IrV2S6 (space group #2) / r2SCAN+rVV10 / mean Ir Bader volume 14.7 Å^3 / mean V Bader volume 8.6 Å^3 / mean S Bader volume 22.2 Å^3
Sc6PtZn3 (space group #11) / DFT (r2SCAN) / ρλ figure of merit along the worst transport axis 47.3 ×10⁻¹⁶ Ω m² / current spin polarization -17 %
Bi2MgO4 (space group C2/m) / DFT (r2SCAN) / hole effective mass mh* at 13° from the (001) normal 0.93 m_e / valence-band hole effective mass at an angle of 13° to a 2.6 m_e / effective hole mass parallel to b 3.4 m_e
NbVSe4 (space group #187) / r2SCAN+rVV10 / volume magnetization μ0M 0.17 T / spin polarization of the density of states at the Fermi level -40 %
C17H12O4 (space group P-1) / r2SCAN+rVV10 / mean C Bader volume 9.7 Å^3 / mean H Bader volume 6.1 Å^3 / mean O Bader volume 16.2 Å^3
TlMn2SnO6 (space group #1) / r2SCAN+U / total magnetic moment per atom 0.00 Bohr magnetons per atom
La2TeI2 (space group #166) / r2SCAN+rVV10 / ε2 at 0.5 eV excluding the intraband (Drude) term 7.3 / ε2 at 0.75 eV excluding the intraband (Drude) term 1.8 / ε2 at 1 eV excluding the intraband (Drude) term 1.7 / ε2 at 1.25 eV excluding the intraband (Drude) term 4.8 / ε2 at 1.5 eV excluding the intraband (Drude) term 7.3 / ε2 at 2 eV excluding the intraband (Drude) term 3.4
Hf3MnFe2 (space group #123) / DFT (r2SCAN) / cell volume per atom 16.0 Å3/atom
Mg2Ag5Zn (space group #55) / DFT (r2SCAN) / ħω_p (intraband, unscreened) 8.13 eV / smallest principal Drude plasma energy ħω_p 7.95 eV / ħω of the lowest plasmon 7.95 eV / localised surface plasmon Q factor (−ε1/ε2) for 633 nm light 1.7 / total solar absorptance of an opaque surface 15 % / light transmittance τv of a 10 nm layer 34 %
Sc3Hf2Zn3 (space group #71) / DFT (r2SCAN) / minimum Sc–Zn interatomic distance 2.79 Å / minimum Hf–Zn interatomic distance 2.84 Å
Ca2Zn3Al (space group #194) / DFT (r2SCAN) / minimum Zn–Al interatomic distance 2.73 Å / minimum Ca–Zn interatomic distance 3.12 Å
MgAg4Au5 (space group P4/mmm) / DFT (r2SCAN) / perceptual lightness L* 92 / CIELAB red-green coordinate a* -2 / b* value 16 / C* (CIELAB color) 16
Na2MnGeO4 (space group #7) / r2SCAN+U / Mn 3d orbital occupancy per atom 5.2 / centre of gravity of the occupied Mn 3d states with respect to the top of the valence band -1.80 eV / Ge 4s orbital occupancy per atom 0.5 / centre of gravity of the occupied Ge 4s states with respect to the top of the valence band -7.29 eV / Ge 4p orbital occupancy per atom 1.0 / centre of gravity of the occupied Ge 4p states with respect to the top of the valence band -4.45 eV
BaLaPd2In4 (space group #38) / DFT (r2SCAN) / perceptual lightness L* 79 / CIELAB red-green coordinate a* -1 / b* value -1 / C* (CIELAB color) 1
Rh2AuAl3 (space group P4/mmm) / DFT (r2SCAN) / ρλ figure of merit along the worst transport axis 14.3 ×10⁻¹⁶ Ω m²
V2Rh (space group #12) / DFT (r2SCAN) / orbital-resolved DOS at EF for V 3d (eV⁻¹ per V atom) 0.81 / orbital-resolved DOS at EF for Rh 4d (eV⁻¹ per Rh atom) 0.58
Cs2ZnP2Se6 (space group #2) / r2SCAN+rVV10 / energy spacing of the two uppermost valence bands 0.00 eV
LiCu6Al (space group #187) / DFT (r2SCAN) / ε2 at 3 eV excluding the intraband (Drude) term 7.0 / ε2 at 5 eV excluding the intraband (Drude) term 6.7
IrPdSn4 (space group #123) / DFT (r2SCAN) / real part of the dielectric function at 633 nm 1.7 / imaginary relative permittivity (2nk) at 633 nm 22
Nb2O3F3 (space group R-3m) / DFT (r2SCAN) / total magnetic moment per atom 0.00 Bohr magnetons per atom
CaMn(SeO4)2 (space group #119) / r2SCAN+U / band-gap shift per unit pressure 10.4 meV/GPa / computed volumetric deformation potential of the energy gap -0.81 eV / volume dependence of the magnetic moment, ∂ln m/∂ln V 0.03 / K 77.8 GPa
Rb2HAsO4·6H2O (space group #9) / r2SCAN shifted to the HSE06 gap / direct absorption onset at α = 1 μm⁻¹ 6.87 eV / computed onset energy in excess of the band gap Eg 0.68 eV / direct absorption onset at α = 10 μm⁻¹ 7.42 eV / α at 589 nm (direct transitions only) 0.00 per μm / ideal PCE at 0.5 μm absorber thickness (direct transitions only) 0.0 %
HfGe (space group #194) / DFT (r2SCAN) / mean imaginary part of the interband dielectric function from 800 to 2500 nm 33
C16H16N2O2S (space group #2) / r2SCAN+rVV10 / cell volume per atom 9.3 Å3/atom
C14H32B2MnO18 (space group #2) / hybrid DFT (HSE06) / computed Eg 3.50 eV
La2H4Po (space group #166) / DFT (r2SCAN) / average partial charge on lanthanum by Bader partitioning 1.80 e / average partial charge on hydrogen by Bader partitioning -0.64 e / average partial charge on polonium by Bader partitioning -1.03 e
Hf2Zr3Rh (space group #65) / DFT (r2SCAN) / C44 62.7 GPa / C55 45.5 GPa / C66 39.4 GPa
Zr2GeN (space group #194) / DFT (r2SCAN) / C11 239 GPa / C12 111 GPa / C13 134 GPa / C33 272 GPa / C44 118 GPa
C9H21P (space group P-1) / hybrid DFT (HSE06) / computed Eg 5.62 eV
C2H8CdN4O8Re2S2 (space group P-1) / hybrid DFT (HSE06) / computed Eg^dir 4.03 eV / computed band gap including spin-orbit coupling 4.00 eV / computed minimum direct band gap with spin-orbit coupling 4.00 eV
Ag4MgF7 (space group #12) / DFT (r2SCAN) / volume magnetization μ0M 0.073 T / spin polarization of the density of states at the Fermi level -77 %
Co6Ge2B (space group #38) / DFT (r2SCAN) / orbital-resolved DOS at EF for Co 3d (eV⁻¹ per Co atom) 0.76 / orbital-resolved DOS at EF for Ge 4s (eV⁻¹ per Ge atom) 0.028 / orbital-resolved DOS at EF for Ge 4p (eV⁻¹ per Ge atom) 0.11 / orbital-resolved DOS at EF for B 2p (eV⁻¹ per B atom) 0.15